r2SCAN with HSE06 band edges + a hydrogenic model with r2SCAN's band mass predicts that Al on Mg's site in MgZn3Se4 (space group P-43m) (an ordered alloy) (remark: the host's gap may be too narrow; this method missed its lab check) has a (+1/0) level relative to the valence band maximum of 2.61 eV and a (+1/0) level's depth below the conduction band minimum of 0.03 eV.